formula & space group & method & result & expt. \\
\hline
CsF$_2$Rb & Fd-3m, No. 227 & r²SCAN & calculated minimum direct band gap 6.24 eV & - \\
CaNaP & F-43m, No. 216 & r²SCAN & cell volume per atom 26 A^3/atom & - \\
Cu2HfS3 & P31m & PBE & cell volume per atom 18 A^3/atom & - \\
F$_5$FeK$_2$ & C2/m, No. 12 & r²SCAN+U & maximum local magnetic moment 4.03 μB; magnetization 0.00 T; energy of the lowest non-ferromagnetic order relative to the ferromagnetic state -39 meV per magnetic atom & F5FeK2 (Pna21): ordered moment 3 μB (for Fe, neutron diffraction) \\
BeBrCl$_2$Li & Cmc2$_1$, No. 36 & PBE & calculated band gap E$_g$ 5.7 eV & - \\
Au$_3$InRb$_2$ & Pmma, No. 51 & PBE & ΔH$_f$ -0.3 eV atom⁻¹ & - \\
Pt3Ga4Sn3 & Im-3m & r²SCAN & cell volume per atom 19 A^3/atom & - \\
B$_2$Mn$_2$NiO$_6$ & P2$_1$2$_1$2, No. 18 & r²SCAN+U & net magnetic moment μ 0.0 μ_B/atom & - \\
B$_3$CaSi & I4$_1$/amd, No. 141 & r²SCAN & net magnetic moment μ 0.0 μ_B/atom & - \\
Sr2S & P-3m1 & PBE & calculated band gap E$_g$ 0.0 eV & - \\
BCa$_2$Ir$_2$ & C2/c, No. 15 & r²SCAN & calculated density 8.76 g/cc; cohesive energy E$_c$ 5.41 eV atom⁻¹; DOS at E$_F$ 0.251 per eV per atom & - \\
AsIrYb & P-62m, No. 189 & r²SCAN & calculated density 13.59 g/cc; energy relative to the most stable decomposition products -8 meV per atom; cohesive energy E$_c$ 5.01 eV atom⁻¹; DOS at E$_F$ 1.19 per eV per atom & - \\
NaLiWCl6 & Pmmm & r²SCAN+rVV10 & calculated density 3.01 g/cc; energy relative to the most stable decomposition products 224 meV per atom; cohesive energy E$_c$ 3.46 eV atom⁻¹ & - \\
Cl$_4$O$_2$VW & C2/c, No. 15 & r²SCAN+U & cell volume per atom 23 A^3/atom & - \\
BeCaO$_4$Si & I-4, No. 82 & PBE & ΔH$_f$ -2.9 eV atom⁻¹ & - \\
K$_4$Nb$_4$O$_{17}$V$_2$ & Cm, No. 8 & r²SCAN & net magnetic moment μ 0.0 μ_B/atom & - \\